Calculated properties

1. YInGe₂O₇ (space group No. 5), biaxial ε_∥ = +1%, (001) plane: DFT (LDA) theoretical energy band gap 2.82 eV
2. Mg3Co2Ga (space group P4/mmm): PBEsol+SOC (remark: doubtful) theoretical energy band gap 0.00 eV
3. KSbTe₂ (space group No. 160): OFR2 theoretical energy band gap 0.75 eV
4. ordered Rb₀.₅Cs₀.₂₅K₀.₂₅AgS (space group No. 12): HISS theoretical energy band gap 1.81 eV
5. ZrAuZnSn (space group No. 47): DFT-PBEsol theoretical energy band gap 0.00 eV
6. TiIrPtNi (space group No. 47): DFT-HSE06 theoretical energy band gap 0.00 eV
7. SrSnHgO₂Br₂ (space group No. 8): HSE12s theoretical energy band gap 3.14 eV
8. K₂CdTe₂ (space group No. 72): r2SCAN+SOC theoretical energy band gap 2.16 eV